{"formula": "ordered KIn0.5Al0.5Te2", "sg": "I-42m", "xc": "r2SCAN+rVV10", "V/N [Å^3/atom]": 32.9}
{"formula": "AuAsTe", "sg": "Pca21", "xc": "r2SCAN meta-GGA", "V/N [Å^3/atom]": 27.2}